According to DFT-LDA, wurtzite ZnS with Mg on 25% of the cation sites (stress-free, one quasi-random Zn36Mg12S48 cell) (remark: not checked against measurements) has a longitudinal sound velocity v_33^D of 6.11 km/s.
At the r2SCAN meta-GGA level, wurtzite ZnO with Mn on 4.17% of the cation sites (stress-free, one quasi-random Zn46Mn2O48 cell) (remark: not checked against measurements; the gap is narrow, which makes responses unsure) shows a longitudinal sound velocity v_33^D of 6.46 km/s.
At the HSE06 hybrid DFT level, wurtzite GaN with 4.17% Be and 4.17% Hf on the cation sublattice (zero stress, one Ga₄₄Be₂Hf₂N₄₈ special quasirandom structure (SQS)) (remark: not checked against measurements) shows a longitudinal sound velocity v_33^D of 7.83 km/s.
According to HSE06 hybrid DFT, Hf/C co-substituted wurtzite Al₀.₆₇Sc₀.₃₃N (8.33% of cation sites Hf, 8.33% of anion sites C) (zero stress, one Al₂₈Sc₁₆Hf₄C₄N₄₄ special quasirandom structure (SQS)) has a longitudinal sound velocity v_33^D of 7.69 km/s.